First-principles data

According to PET-MAD-S 1.6 (machine-learned potential), RbTlP (space group C2/m) has a mean atomic volume of 30.5 Å3/atom.

According to DFT (PBEsol), cubic YOH (space group F$\bar{4}$3m) has a mean atomic volume of 12.0 Å3/atom.